First-principles data

Formula	Symmetry	Case	Theory	Remark	Result
ZrN	Fm-3m	randomly placed Ti atoms on Zr sites, 12.0 per 100 lattice sites, or 24% of the Zr sites	DFT-PBEsol	-	density 6.98 g/cm³; volume change from the perfect crystal with as many sites (uncertain by 0.5 points or more) -4.6 %
Cu	Fm-3m, No. 225	S randomly substituted for Cu, defect-to-lattice-site ratio 2.9:100	DFT-PBEsol	-	density 9.13 g/cm³; volume change from the perfect crystal with as many sites (uncertain by 0.5 points or more) 1.1 %
Rh	Fm-3m, No. 225	Sn randomly substituted for Rh, defect-to-lattice-site ratio 12.0:100	DFT-PBEsol	-	density 12.3 g/cm³; volume change from the perfect crystal with as many sites (uncertain by 0.5 points or more) 5.3 %
t-phase ZrO2 (P42/nmc) doped with 6.25% Sc (cation-site basis) and 3.12% Cl (anion-site basis)	-	fully relaxed, single Zr30Sc2O62Cl2 SQS	r2SCAN+rVV10	the tetragonal cell is distorted, and is tetragonal only on average	density 5.847 g/cm³; effective polar phonon frequency 179 cm-1
solid Cr(tBu-amd)2(C5H7N2) (C5H7N2 has SMILES Cc1cc(C)[n-]n1)	-	P21/c phase, molecular solid, 4 formula units in each primitive cell	rev-vdW-DF2	-	density 1.160 g/cm³; lattice constant along the unique axis 16.351 Å
Y-doped monoclinic HfO2 (P21/c) with Y on 12.5% of cation sites and charge-compensating vacancies on 3.12% of O sites	-	ε_xx = ε_yy = +2% referred to the polar phase's (001) plane, this phase's own lowest-energy orientation, one SQS realization, Hf28Y4O62	r2SCAN+rVV10	-	density 9.390 g/cm³; effective polar phonon frequency 335 cm-1
CuAl2	I4/mcm, No. 140	Si randomly substituted for Al, defect-to-lattice-site ratio 6.2:100, corresponding to 9% of the aluminum positions	DFT-PBEsol	-	density 4.55 g/cm³; volume change from the perfect crystal with as many sites (uncertain by 0.5 points or more) -1.0 %
polar orthorhombic (Pca21) HfO2 with Ga on 9.38% of the cation sites and V on 9.38% of the cation sites	-	stress-free, one quasi-random Hf26Ga3V3O64 cell	r2SCAN+rVV10	-	density 9.521 g/cm³; effective polar phonon frequency 259 cm-1
solid Mg(C6H8B)2 (C6H8B has SMILES CB1C=C[CH-]C=C1)	-	P21/c phase, molecular solid, 2 formula units in each primitive cell	rev-vdW-DF2	-	density 1.132 g/cm³; lattice constant along the unique axis 8.190 Å; lowest optical phonon wavenumber at Γ 25 cm-1
tetragonal HfO2:Sr,Nb (P42/nmc, 6.25% Sr and 12.5% Nb relative to all cations)	-	fully relaxed, single Hf26Nb4Sr2O64 SQS	r2SCAN+rVV10	the tetragonal cell is distorted, and is tetragonal only on average	density 9.446 g/cm³; effective polar phonon frequency 222 cm-1
t-phase ZrO2 (P42/nmc) doped with 6.25% Al (cation-site basis) and 3.12% Cl (anion-site basis)	-	fully relaxed, single Zr30Al2O62Cl2 SQS	r2SCAN+rVV10	-	density 5.858 g/cm³; effective polar phonon frequency 202 cm-1
CoSi	P213, No. 198	B randomly substituted for Si, defect site fraction 6.2/100 overall, 12% on Si sites, spin-polarized with FM initial guess	DFT-PBEsol	-	density 6.87 g/cm³; volume change from the perfect crystal with as many sites (uncertain by 0.5 points or more) -2.9 %